Relaxed structures from a DFT study of amorphous Ru60W15C25; melt-quenched

They can include metastable forms, forms that only their symmetry keeps from distorting, and reference structures, such as a clean host or a free molecule. Many lattices were held, and may come from another functional. Learned potentials proposed many of the starting structures, and made any amorphous part.

A cell of the glass (35 C, 84 Ru and 21 W atoms), relaxed in PBEsol with its volume free:
140
Lattice="11.9308 0 0 0 11.9308 0 0 0 11.9308" pbc="T T T"
C 8.735 4.275 0.329
Ru 1.122 0.091 0.437
Ru 6.859 5.066 0.429
Ru 10.192 11.066 0.4
W 10.474 3.069 0.452
Ru 5.954 2.517 0.717
C 4.919 4.409 0.686
Ru 0.31 9.134 0.685
Ru 8.607 1.238 0.785
W 3.303 1.67 0.806
Ru 4.676 6.563 1.134
Ru 2.947 8.727 1.116
W 0.516 4.844 1.26
W 9.486 8.418 1.268
Ru 5.367 9.352 1.28
C 0.529 7.253 1.482
Ru 9.64 5.628 1.667
C 11.829 10.917 1.651
C 2.835 11.78 1.738
Ru 1.02 2.54 1.824
Ru 5.228 0.14 1.893
Ru 7.212 7.149 1.874
C 7.344 9.162 1.884
C 7.062 0.995 2.012
Ru 10.945 0.912 2.149
Ru 8.266 3.453 2.112
W 8.17 11.062 2.15
Ru 4.02 3.718 2.325
Ru 2.346 6.275 2.325
C 4.296 1.764 2.881
Ru 6.326 5.015 2.982
C 9.898 7.189 3.029
Ru 10.554 10.168 3.001
W 10.579 3.369 3.246
Ru 11.806 6.21 3.238
Ru 1.235 8.646 3.209
Ru 1.021 11.531 3.212
Ru 6.209 2.287 3.304
Ru 4.022 7.998 3.328
W 3.376 10.425 3.258
Ru 8.725 1.375 3.526
C 0.395 1.659 3.607
Ru 8.38 8.629 3.685
Ru 2.532 1.732 3.85
W 6.095 9.912 3.762
Ru 1.623 4.239 3.979
Ru 8.492 6.135 3.995
Ru 4.13 5.425 4.114
Ru 6.177 7.317 4.215
Ru 4.697 0.291 4.443
Ru 8.001 3.623 4.588
C 1.615 10.112 4.566
W 10.884 0.383 4.732
Ru 10.742 8.042 4.72
Ru 8.372 11.004 4.73
Ru 1.989 6.687 4.885
C 10.246 10.073 5.014
Ru 10.463 4.929 5.273
C 0.002 6.399 5.341
Ru 4.572 2.656 5.424
C 2.507 3.075 5.4
C 6.37 11.264 5.404
Ru 0.608 2.235 5.668
Ru 2.226 11.746 5.735
W 7.139 1.338 5.788
Ru 9.852 2.354 5.93
C 6.364 3.312 5.944
C 8.527 5.085 5.866
W 6.236 5.383 5.894
Ru 4.218 7.211 6.008
Ru 4.676 10.019 5.977
Ru 0.003 10.278 6.019
Ru 2.301 9 6.094
Ru 3.328 4.8 6.406
Ru 9.103 9.12 6.432
Ru 6.562 8.27 6.599
C 11.274 3.47 6.716
W 0.871 4.925 6.679
W 4.841 0.496 6.971
Ru 8.697 6.666 7.004
Ru 9.628 11.868 7.009
W 11.513 7.372 7.204
Ru 7.85 3.709 7.311
C 8.493 1.585 7.368
W 2.696 2.145 7.363
Ru 6.932 10.766 7.353
C 6.572 6.604 7.604
Ru 0.443 0.239 7.755
C 1.273 8.485 7.754
Ru 5.094 3.303 7.888
Ru 10.368 4.741 7.993
C 8.946 10.286 8.047
Ru 2.314 6.674 8.093
Ru 4.301 8.529 8.142
Ru 2.773 10.819 8.146
Ru 4.806 5.843 8.173
Ru 10.9 9.873 8.359
Ru 0.351 2.759 8.474
C 6.106 9.259 8.571
C 3.655 0.687 8.676
Ru 9.67 2.325 8.728
Ru 6.944 1.223 8.752
C 1.669 9.331 8.858
W 8.039 8.654 9.03
C 8.587 4.2 9.087
Ru 2.662 4.039 9.193
Ru 7.259 5.783 9.245
Ru 9.984 7.047 9.21
W 5.058 10.951 9.318
C 6.077 2.795 9.539
W 0.382 5.358 9.544
Ru 0.407 7.915 9.711
Ru 8.838 11.224 9.822
W 1.968 1.063 9.869
Ru 0.799 10.672 10.107
Ru 11.286 0.957 10.259
Ru 4.584 1.623 10.292
Ru 3.003 9.056 10.342
Ru 3.905 6.593 10.388
C 10.763 10.867 10.37
Ru 5.271 4.328 10.468
W 5.721 8.384 10.501
C 8.294 1.06 10.647
Ru 9.621 5.015 10.59
Ru 7.851 3.11 10.675
C 9.53 1.838 10.843
Ru 10.056 8.965 10.785
C 2.972 2.847 10.852
C 6.039 6.293 10.898
Ru 0.938 3.154 11.041
Ru 8.082 7.181 11.303
C 5.607 10.291 11.329
W 6.513 0.244 11.359
C 11.464 4.705 11.351
Ru 1.776 6.905 11.712
Ru 7.699 9.745 11.728
Ru 11.173 6.833 11.782
C 1.965 10.11 11.796
Ru 3.732 11.145 11.842
Ru 2.994 4.631 11.918

A cell of the glass (35 C, 84 Ru and 21 W atoms), relaxed in PBEsol with its volume free:
140
Lattice="11.922 0 0 0 11.922 0 0 0 11.922" pbc="T T T"
C 7.562 5.42 0.179
W 4.851 8.473 0.285
Ru 11.467 11.847 0.344
C 9.27 7.796 0.38
Ru 6.549 0.981 0.532
Ru 1.062 4.943 0.529
Ru 3.595 6.002 0.737
W 0.976 9.766 0.687
C 3.118 10.056 0.757
C 4.448 4.172 0.858
Ru 2.54 0.108 0.979
Ru 8.827 2.515 0.987
Ru 4.932 10.94 1.021
Ru 0.95 2.122 1.209
Ru 4.246 2.178 1.189
Ru 6.428 3.647 1.215
Ru 7.869 10.663 1.273
C 10.809 1.892 1.364
Ru 10.831 4.154 1.515
W 6.041 6.28 1.642
Ru 1.401 7.337 1.586
Ru 10.293 9.709 1.625
W 10.712 6.786 2.019
Ru 8.501 5.3 2.072
Ru 8.154 8.027 2.071
W 9.781 0.298 2.292
C 5.755 8.224 2.303
Ru 2.849 4.044 2.477
C 6.311 10.945 2.452
C 2.578 6.028 2.696
Ru 0.523 11.612 2.725
C 5.609 2.636 2.79
Ru 3.781 7.67 2.814
W 2.652 10.033 2.853
W 7.574 1.781 3.035
C 1.427 2.794 2.974
Ru 5.266 0.602 3.106
C 8.893 9.733 3.068
Ru 2.67 1.209 3.341
Ru 0.699 5.535 3.371
Ru 0.354 8.944 3.413
Ru 11.476 2.255 3.492
C 9.272 7.016 3.491
Ru 9.269 3.539 3.609
Ru 6.384 4.592 3.588
Ru 5.32 9.721 3.561
Ru 7.662 11.173 3.929
W 6.094 7.218 4.247
C 11.479 0.345 4.422
W 3.925 5.432 4.396
Ru 10.348 10.411 4.439
C 0.799 7.293 4.459
Ru 4.659 2.902 4.578
Ru 8.241 5.861 4.728
Ru 8.368 8.468 4.708
C 4.173 0.94 4.84
Ru 9.548 0.979 4.941
W 1.73 3.471 4.923
Ru 10.776 7.014 4.894
C 4.185 7.629 4.907
Ru 3.465 11.002 5.013
Ru 2.399 8.559 5.149
C 7.46 0.822 5.213
Ru 11.264 4.327 5.437
Ru 0.936 11.022 5.383
Ru 7.41 2.815 5.493
C 9.028 4.076 5.486
Ru 5.758 11.836 5.769
Ru 1.541 6.015 5.865
Ru 0.113 1.661 5.991
Ru 2.787 1.466 6.178
Ru 5.915 4.782 6.191
Ru 5.016 9.253 6.201
C 10.152 9.72 6.294
Ru 8.279 10.471 6.422
W 0.1 8.77 6.524
Ru 3.471 4.163 6.663
Ru 4.008 6.759 6.762
Ru 6.972 7.195 6.842
W 9.67 2.632 6.899
Ru 5.293 2.305 7.134
W 9.033 5.448 7.092
Ru 9.416 8.094 7.136
C 6.939 9.176 7.072
Ru 10.872 11.346 7.165
Ru 7.616 0.926 7.334
Ru 2.705 10.068 7.266
Ru 1.013 4.004 7.487
C 10.938 4.165 7.512
Ru 11.367 6.227 7.507
C 5.66 5.984 7.811
C 4.038 8.671 7.933
Ru 1.392 0.256 7.951
C 9.574 0.661 7.964
Ru 7.469 3.49 8.127
Ru 6.227 10.789 8.136
Ru 4.104 0.198 8.153
W 2.041 7.768 8.184
C 11.916 7.902 8.538
Ru 11.592 2.121 8.606
Ru 2.868 2.454 8.661
W 5.091 4.131 8.901
Ru 2.705 5.415 8.864
Ru 7.425 8.646 9.083
Ru 10.844 9.475 9.079
Ru 8.606 11.092 9.053
W 7.392 5.949 9.211
W 4.902 7.255 9.319
Ru 9.688 7.116 9.437
Ru 9.122 1.902 9.485
W 10.062 4.348 9.466
W 6.375 1.442 9.584
C 2.7 11.644 9.558
Ru 4.143 9.85 9.72
Ru 11.008 11.91 9.776
C 4.499 2.385 9.929
Ru 1.452 10.121 9.872
Ru 0.964 3.726 10.048
W 0.301 6.191 9.956
C 5.908 8.749 10.435
Ru 1.451 1.063 10.512
C 3.767 5.898 10.564
Ru 4.14 0.601 10.801
Ru 7.774 3.84 10.784
Ru 2.582 7.683 10.752
W 6.546 10.733 10.779
C 11.577 10.131 10.947
Ru 3.403 3.777 10.998
Ru 9.015 9.531 11.088
C 7.796 1.878 11.157
Ru 10.936 2.41 11.24
Ru 5.659 5.333 11.172
C 11.297 4.485 11.313
C 2.821 9.525 11.37
Ru 9.034 0.248 11.509
Ru 7.391 7.466 11.477
Ru 11.136 8.034 11.582
Ru 9.597 5.771 11.694
C 0.982 6.866 11.721
C 2.635 1.912 11.867

A cell of the glass (35 C, 84 Ru and 21 W atoms), relaxed in PBEsol with its volume free:
140
Lattice="11.9625 0 0 0 11.9625 0 0 0 11.9625" pbc="T T T"
Ru 3.682 6.25 0.138
Ru 1.806 7.74 0.059
C 7.653 5.17 0.173
Ru 9.368 8.739 0.166
C 11.451 5.846 0.345
C 8.603 10.665 0.424
Ru 5.902 4.137 0.557
C 5.522 10.279 0.736
W 6.826 11.923 0.749
Ru 10.728 1.817 0.826
W 1.21 2.851 0.802
Ru 8.497 3.345 0.756
Ru 10.413 11.316 0.907
C 3.274 2.538 0.984
C 6.754 2.335 1.056
Ru 6.969 8.743 1.242
C 1.041 10.829 1.153
Ru 1.239 5.408 1.395
Ru 11.439 7.624 1.435
Ru 4.962 1.733 1.64
Ru 8.238 6.188 1.757
Ru 3.348 11.688 1.797
Ru 3.657 4.329 1.887
Ru 5.573 6.532 1.934
W 10.643 4.897 2.042
Ru 4.352 9.327 2.029
C 9.578 2.54 2.267
W 1.444 9.163 2.312
Ru 0.562 0.196 2.56
Ru 2.939 6.872 2.593
Ru 8.238 10.837 2.591
Ru 7.608 1.665 2.784
Ru 9.082 8.284 2.757
Ru 10.957 9.847 2.913
Ru 2.547 2.17 3.039
Ru 11.832 2.837 3.028
Ru 6.758 4.323 3.018
C 6.289 8.272 3.039
W 5.579 11.545 3.135
W 10.015 0.638 3.33
C 2.369 0.077 3.417
Ru 0.282 6.536 3.595
C 3.864 3.507 3.893
W 1.939 4.624 3.929
Ru 9.238 3.484 3.987
Ru 9.715 6.083 4.034
C 2.723 8.47 3.953
Ru 7.154 6.762 4.092
Ru 5.379 2.146 4.233
W 4.706 5.446 4.307
Ru 4.716 8.063 4.346
C 7.25 2.933 4.41
Ru 3.154 10.398 4.358
Ru 6.771 9.633 4.457
C 1.136 2.685 4.637
Ru 0.731 8.819 4.793
Ru 9.27 9.913 4.79
Ru 7.699 0.031 4.886
Ru 11.71 11.146 4.948
Ru 1.688 0.71 5.128
Ru 2.486 6.871 5.211
W 11.477 4.285 5.273
Ru 11.196 1.727 5.361
C 0.888 5.788 5.535
Ru 5.206 11.575 5.652
Ru 6.838 4.318 5.79
C 4.518 1.561 5.932
Ru 3.881 3.474 6.027
C 7.753 6.212 5.993
Ru 11.163 6.884 6.113
W 8.723 2.325 6.198
Ru 8.657 7.982 6.208
Ru 9.297 4.979 6.372
C 4.981 5.081 6.437
W 9.778 11.701 6.441
Ru 5.851 6.871 6.52
Ru 10.998 9.342 6.581
C 3.585 10.834 6.556
Ru 1.403 2.787 6.701
W 3.878 8.781 6.676
Ru 1.578 10.449 6.693
C 7.734 0.524 7.021
Ru 6.168 1.844 6.962
Ru 7.396 10.362 7.058
Ru 3.242 0.757 7.239
Ru 1.321 7.872 7.439
Ru 0.738 5.245 7.543
Ru 3.442 6.115 7.483
W 0.299 0.583 7.551
Ru 10.906 3.074 7.637
C 8.231 8.657 8.007
Ru 5.628 4.24 8.16
Ru 7.895 6.182 8.272
C 4.729 7.415 8.274
C 10.687 11.425 8.316
Ru 8.334 3.577 8.377
Ru 4.669 10.708 8.411
Ru 2.985 3.788 8.474
Ru 10.116 7.816 8.504
C 1.831 9.509 8.471
Ru 9.344 1.141 8.554
W 10.363 5.219 8.846
C 0.156 6.746 8.783
Ru 6.364 8.445 8.808
Ru 6.864 0.374 8.94
Ru 11.929 9.937 9.002
C 6.56 10.42 9.021
C 2.904 1.287 9.221
C 1.153 4.164 9.216
W 9.125 10.318 9.151
Ru 4.758 2.018 9.261
Ru 3.271 8.361 9.335
Ru 1.127 2.151 9.417
Ru 2.236 11.333 9.508
C 8.042 2.066 9.789
W 2.107 6.031 9.799
C 9.063 6.611 9.831
Ru 5.007 6.206 9.887
C 3.882 10.137 10.14
W 11.193 0.291 10.23
C 5.308 3.772 10.226
C 10.45 9.051 10.22
Ru 7.115 4.672 10.28
W 9.914 2.958 10.492
W 11.561 7.257 10.734
Ru 7.284 10.039 10.886
Ru 8.785 0.387 11.037
Ru 6.57 2.022 11.042
Ru 0.19 4.379 11.008
Ru 4.964 11.596 11.037
C 11.874 2.226 11.077
Ru 3.508 4.013 11.059
W 7.464 7.258 11.054
Ru 3.238 1.34 11.361
Ru 9.616 5.463 11.441
Ru 4.981 8.743 11.403
Ru 11.949 9.724 11.671
Ru 1.03 0.34 11.842
C 5.529 6.863 11.832
W 2.668 10.07 11.879
